DFT results

According to HSE06, CdGeTeO6 in No. 149 (remark: doubtful: it includes the strain energy of another functional's geometry) has a formation energy of -1.31 eV/atom.

According to HSE06, GaAl3PAs3 in No. 6 (remark: doubtful: it includes the strain energy of another functional's geometry) has a formation energy of -0.61 eV/atom.

According to HSE06, WC-type ZrTe has a formation energy of -1.10 eV/atom.

At the PBEsol level, Ti2SnO6 in Ima2 shows a formation energy of -2.44 eV/atom.

According to MACE-MPA-0 (machine-learned potential), Ba4Zn2As3P in Cm has a formation energy of -0.93 eV/atom.

According to MACE-MPA-0 (machine-learned potential), Sn5Pb3O12 in No. 1 has a formation energy of -1.38 eV/atom.

According to r2SCAN, ordered Sc0.8In0.2N in No. 71 has a formation energy of -1.74 eV/atom.

At the OFR2 level, infinite-layer CaFeO2 in No. 123 shows a formation energy of -2.10 eV/atom.